First-principles data

elementary step SiCl(ads) + H(ads) → HCl(ads) + Si(ads) on Rh(211) by RPBE//rev-vdW-DF2 (remark: a lower path, on which other bonds change too, may exist; the path's real top is probably higher; probably too high; only an estimate, as no saddle converged; a reactant or product has no intact minimum) -> activation barrier from the separately adsorbed reactants 2.46 eV